{"compound": "amorphous InGaZnO4 (cooled at 3 K/ps)", "system": "Zn atom (bonded to 5 O; 3.81 Å from the defect) at an O vacancy holding one H (charge +1; as H on metal; the missing O was bonded to 2 Ga and 1 Zn; nearest metals Ga at 1.7 Å, Zn at 1.8 Å, Ga at 2.1 Å, Zn at 3.6 Å and In at 3.6 Å)", "method": "HSE06 on r2SCAN geometries", "remark": "such values missed their lab check; a learned potential made the glass; includes a lasting rearrangement of the glass", "quadrupole coupling C_Q of ⁶⁷Zn [MHz]": -25.0}
{"compound": "amorphous oxide of In and Zn in the atomic ratio 1:3", "system": "Zn atom (bonded to 3 O; to 4 O without the defect; 1.76 Å from the defect) at an O vacancy (charge 0; the missing O was bonded to 1 In and 3 Zn; nearest metals Zn at 1.7 Å, Zn at 1.8 Å, In at 2.0 Å, Zn at 2.4 Å and In at 3.3 Å)", "method": "HSE06 on r2SCAN geometries", "remark": "such values missed their lab check; a learned potential made the glass", "quadrupole coupling C_Q of ⁶⁷Zn [MHz]": 12.8}